Simulation summary

Calculations on AlBN2 (space group P-4m2, #115) with PET-MAD-S 1.6 (machine-learned potential) yield an atomic volume of 8.0 Å^3/atom.
Calculations on ScAl2GaN4 (space group R-3m) with DFT (LDA) yield a CBM effective mass of 0.46 m_e.